transition-state theory on PBE0-D3(BJ) on r2SCAN+rVV10 geometries predicts that one H2O molecule in Si30B8O72 glass (a borosilicate with cation ratio B:Si = 4:15) (remark: not checked against measurements; the glass is a bond-switching model; may hold only below about 10^5 Pa; uncertain by an order of magnitude or more; a real film may be far more permeable; in some cells what the saddle joins is unconfirmed, or the barrier is only a lower bound for its path, or a lower path may be missing) has a log₁₀[P/(mol m⁻¹ s⁻¹ Pa⁻¹)] for the dilute gas at 25 °C, 5-cell median of -20.9.
transition-state theory on r2SCAN+rVV10 predicts that one CO molecule in amorphous GeS2 network (at one cell's bottleneck, in a ring of 8 Ge and 8 S atoms, centred 2.48 Å from the nearest atom of the undisturbed glass, closest contact O to S 2.95 Å) (remark: not checked against measurements; a learned potential made the glass; uncertain by an order of magnitude or more; a real film may be far more permeable) has a base-10 logarithm of the gas permeability of that cell in mol/(m·s·Pa) at 25 °C in the dilute limit of -23.6, a base-10 logarithm of the gas permeability of that cell in mol/(m·s·Pa) at 200 °C in the dilute limit of -20.4 and a base-10 logarithm of the gas permeability of that cell in mol/(m·s·Pa) at 400 °C in the dilute limit of -18.6.
transition-state theory on r2SCAN+rVV10 gives one Cl2 molecule in a-SiO2 (normal density, bond-switching model) (remark: not checked against measurements; the glass is a bond-switching model; uncertain by an order of magnitude or more; a real film may be far more permeable) a log₁₀[P/(mol m⁻¹ s⁻¹ Pa⁻¹)] for the dilute gas at 200 °C, 5-cell median of -33.0, a log₁₀[P/(mol m⁻¹ s⁻¹ Pa⁻¹)] for the dilute gas at 400 °C, 5-cell median of -27.9 and a log₁₀[P/(mol m⁻¹ s⁻¹ Pa⁻¹)] for the dilute gas at 900 °C, 5-cell median of -22.6.
transition-state theory on r2SCAN on r2SCAN+rVV10 geometries gives one Ar atom in silicon-rich hydrogenated amorphous silicon nitride (SiN:H) with 13% H (modelled as Si52N56H16) (remark: not checked against measurements; the glass is a bond-switching model; uncertain by an order of magnitude or more; a real film may be far more permeable) a log₁₀[P/(mol m⁻¹ s⁻¹ Pa⁻¹)] for the dilute gas at 25 °C, 5-cell median of -110.6, a log₁₀[P/(mol m⁻¹ s⁻¹ Pa⁻¹)] for the dilute gas at 200 °C, 5-cell median of -75.0 and a log₁₀[P/(mol m⁻¹ s⁻¹ Pa⁻¹)] for the dilute gas at 400 °C, 5-cell median of -57.0.